First-principles data

[BLYP] LaNi2As2 [I4/mmm], -0.75% biaxial strain in the (001) plane: calculated electronic band gap = 0.00 eV